First-principles data

r2SCAN+rVV10 predicts that a surface Ti atom (bonded to 5 N, and to C of the adsorbate; 0.2 Å above the adsorbate-free surface's top heavy atom) beside intact adsorbed tricarbonyl(1,3-cyclohexadiene)ruthenium on clean (100) surface of TiN (coverage 0.86 × 10¹⁴ cm⁻²) has a minimum bond distance r_min(Ti–N) of 2.14 angstrom, a max. Ti-N bond distance of 2.27 angstrom and a Ti(surface)-C(adsorbate) bond distance of 2.15 angstrom.